{"compound": "hexagonal BaHOI", "space_group": "P63mc, No. 186", "method": "r2SCAN+D3(BJ)", "average electron effective mass [m0]": 0.37}
{"compound": "AuNi2In", "space_group": "F222", "method": "hybrid DFT (HSE06)", "volume [Å³/atom]": 14.5}
{"compound": "orthorhombic Ru4Al3Ge", "space_group": "Pmmm, No. 47", "method": "DFT-PBEsol", "wavenumber of the lowest-lying optical phonon at the Brillouin zone centre (negative if imaginary) [cm^-1]": 105.6, "λep": 0.308, "electron mean free path at 300 K [nm]": 9.767}
{"compound": "rhombohedral Na6B2AsP3", "space_group": "R3, No. 146", "method": "DFT-PBEsol", "transverse wave speed cT in a polycrystalline solid [km/s]": 2.380, "Debye temperature ΘD from the average sound velocity [K]": 280.2}